Computed values

With DFT (LDA), we obtain for a S_Te× center (site 1 of 2) in Zn3STe2 (P6_3mc) (36-atom supercell, referenced to the pure elements) (remark: doubtful: it includes the strain energy of another functional's geometry) a formation energy of -0.92 eV.

With r2SCAN+D3(BJ), we obtain for a Pd_i× center in PdHF6 (C2/m) (calculated in a cell of 32 atoms) a N(E) within ~0.4 eV of EF of 0.379 states/eV per atom.